Q: What does r2SCAN with semicore states give for an O atom (bonded to 2 In and 1 Zn at 1.97 to 2.10 Å) in amorphous InGaZnO₄ (undefected host, quenched structure no. 6) (remark: such values missed their lab check; a learned potential made the glass)?
A: The NQCC C_Q for ¹⁷O is 3.94 MHz.